Computed values

Crystal & Space group & System & Method & Result \\
\hline
triclinic Sn$_4$SiCGe$_4$ & P1 & - & PET-MAD-S 1.6 (machine-learned potential) & G$_{VRH}$ 39.79 GPa; Young's modulus (Voigt–Reuss–Hill average) 99.85 GPa; ω$_{max}$(Γ) of the simulation cell 676.4 cm^-1; energy of mixing ΔE$_{mix}$ (reference states: Si$_5$CGe$_4$ and Sn$_5$CGe$_4$, both in space group I$\bar{4}$) 8.835 meV/atom; Hill-averaged Poisson ratio 0.255; Vickers hardness (empirical model) 6.009 GPa \\
AgCu2TiS4 & I-42m & Cl substituting for S, 1 in 16 & hybrid DFT (HSE06) & substitution energy E$_{sub}$ -1.65 eV \\